Computed values

Within r2SCAN, the substitutional P-S pair (both on Cu sites) in Cu (space group Fm-3m) (3.69 Å pair in a 108-site cell, parent sites 3.57 Å apart, 4 host atoms common to both first shells) is found to have a change in the relaxation volume on pairing of 0.0 Å³, a largest displacement of a host atom of 0.05 Å, a Bader charge of P of -0.59 e, a shortest P-Cu distance of 2.52 Å, a displacement of P off the lattice site of 0.02 Å and a Bader charge of S of -0.76 e.